1. SnMgSi2O6 [#146], two-dimensional (2D) nanosheet, 1 layer: r2SCAN+rVV10 (remark: doubtful) ionisation energy 4.8 eV
2. Cu2SiSSe2 [Cmc21], (100) surface, 5.7 Å film: LDA ionisation energy 5.2 eV
3. cesium zinc arsenide (CsZnAs) [#12], (010)-oriented surface, 8.3 Å film: GGA-PBEsol ionisation energy 2.5 eV
4. barium terbium niobium oxide (Ba2TbNbO6) [#87], (100)-oriented surface, 5.9 Å film: HISS ionisation energy 6.0 eV
5. GaIn5As2Sb4 [#5], (100)-oriented surface, 13.4 Å film: LDA ionisation energy 4.6 eV
6. Ga3BN3P [#156], (11-20)-oriented surface, 4.8 Å film: vdW-DF2 ionisation energy 5.8 eV
7. lanthanum cobalt carbide (LaCoC2) [#9], (010)-oriented surface, 13.5 Å film: AM05 ionisation energy 2.6 eV
8. In3Al2P3Sb2 [R3m], (11-20) surface, 8.4 Å film: AM05 ionisation energy 4.8 eV